Computed values

r²SCAN+rVV10 run on hydroxylated m-HfO2(-111) with terminal and bridging OH coverages of 2.3 and 2.3 nm⁻², surface Hf atom (bonded to 6 O, and to F of the adsorbate; 1.8 Å below the adsorbate-free surface's top heavy atom; one of 2 alike) beside intact adsorbed TiF4, coverage 0.76 per nm² finished: shortest bond length Hf-O = 2.03 Å, longest bond length Hf-O = 2.25 Å, bond length Hf-F (to the adsorbate) = 2.22 Å